[r²SCAN] PbHfO₃ (space group Ima2): magnetization M = 0.00 μB per atom
[r²SCAN] CaNi₄Cd₂ (space group P4₂/mnm) (remark: the magnetic order is undecided): magnetization M = 0.00 μB per atom